Calculated properties

the Pd(100)/MgO/NiO/MgO stack at +2% strain was studied in PBE, where its electronic work function φ equals 3.32 eV, its ordering energy ΔE equals 167 meV, its film stress equals -11.4 N/m and its work per unit area to separate the interface into two free surfaces equals 0.877 J m-2.

Ag(100)|NiO|NiO at +1% strain was studied in PBE, where its electronic work function φ equals 4.19 eV, its ordering energy ΔE equals 124 meV, its film stress equals 5.67 N/m and its work per unit area to separate the interface into two free surfaces equals 0.775 J m-2.

MgO/NiO/Au(100) at −0.3% strain was studied in r2SCAN, where its electronic work function φ equals 3.02 eV, its ordering energy ΔE equals 117 meV and its work per unit area to separate the interface into two free surfaces equals 0.767 J m-2.